DFT results

When Mg5AuZn2 (space group I4/mcm) is calculated with vdW-DF3-opt1, the enthalpy of formation is -0.2 eV per atom.

We ran SOGGA on the (11-20) surface of La3GeS2 (space group P-3m1) (10.6 Å film) (remark: doubtful: it includes the strain energy of another functional's geometry) and found that its surface formation energy is 1.1 J m-2.